| compound | functional | remark | result |
|---|---|---|---|
| amorphous As–Sb–Se (39 at.% As, 24 at.% Sb and 37 at.% Se) | r2SCAN+rVV10 | a learned potential made the glass; its conductivities tend to be high | κ_min (Cahill-Pohl, 300 K) 0.29 W/mK; high-T Cahill-Watson-Pohl minimum thermal conductivity 0.29 W/mK; longitudinal sound speed cL 2.39 km/s; S-wave velocity 1.28 km/s |
| amorphous Si-Mg-B-O-N (cation ratio Si:Mg:B = 69:23:8, N/(N+O) = 0.05) | r2SCAN+rVV10 | a learned potential made the glass | electronic dielectric constant 2.37; static dielectric constant κ 5.47 |
| amorphous CoFeY (atomic ratio Co:Fe:Y = 40:40:20) | DFT-r2SCAN | a learned potential made the glass | harmonic vibrational heat capacity per unit mass at 100 K 0.239 J/(g K); harmonic vibrational heat capacity per unit mass at 150 K 0.307 J/(g K); harmonic vibrational heat capacity per unit mass at 200 K 0.339 J/(g K); harmonic vibrational heat capacity per unit mass at 250 K 0.356 J/(g K); harmonic vibrational heat capacity per unit mass at 300 K 0.367 J/(g K); harmonic vibrational heat capacity per unit mass at 400 K 0.377 J/(g K) |
| amorphous SiAlMgOx (Si:Al:Mg = 84:10:6) | r2SCAN+rVV10 | a learned potential made the glass | κ_min (Cahill-Pohl, 300 K) 1.0 W/mK; high-T Cahill-Watson-Pohl minimum thermal conductivity 1.2 W/mK; longitudinal sound speed cL 5.96 km/s; S-wave velocity 3.53 km/s |